First-principles data

[BEEF-vdW] scandium titanium indium nitride ScTi₂InN in No. 123: electronic density of states near the Fermi level (within about 0.2 eV) = 0.936 states/eV per atom, VRH shear modulus G = 63.43 GPa, isotropic Young's modulus in the Voigt–Reuss–Hill (VRH) scheme = 164.2 GPa, C11 = 208.0 GPa, C12 = 130.4 GPa, C13 = 76.65 GPa
[r²SCAN] FeAuBi₄ intermetallic in No. 10: electronic density of states near the Fermi level (within about 0.2 eV) = 0.500 states/eV per atom, spin polarization near E_F = -14.28 %, largest local spin magnetic moment μ_spin = 2.216 μ_B
[r²SCAN] Co5Pd in P-3m1: electronic density of states near the Fermi level (within about 0.2 eV) = 0.776 states/eV per atom, spin polarization near E_F = -63.88 %, largest local spin magnetic moment μ_spin = 1.965 μ_B
[v2-sregTM] neptunium in No. 129, under biaxial strain of +3% in the (001) plane: electronic density of states near the Fermi level (within about 0.2 eV) = 2.585 states/eV per atom, mean Fermi velocity ⟨v_F⟩ = 1.791 10⁵ m/s
[HSE] yttrium manganese iron germanide YMnFeGe₂ in No. 119, under biaxial strain of +0.75% in the (001) plane: electronic density of states near the Fermi level (within about 0.2 eV) = 0.391 states/eV per atom, spin polarization near E_F = -25.00 %, largest local spin magnetic moment μ_spin = 3.584 μ_B
[GGA-PBEsol] Co6SiGe3 in Cm, -2.4% uniaxial strain along [001]: electronic density of states near the Fermi level (within about 0.2 eV) = 0.443 states/eV per atom, E_strained − E_unstrained = 5.464 meV atom⁻¹, uniaxial stress (+ tensile, − compressive) = -6.045 GPa
[r2SCAN+SOC] Sc₅Sb₄S in No. 87: electronic density of states near the Fermi level (within about 0.2 eV) = 0.271 states/eV per atom
[r²SCAN] NbMoIr6 in P-6m2, +2.4% uniaxial strain along [1-100], other dimensions held (remark: doubtful: the average over energy may be far from the value at the Fermi level itself, and can even change the other way): electronic density of states near the Fermi level (within about 0.2 eV) = 0.479 states/eV per atom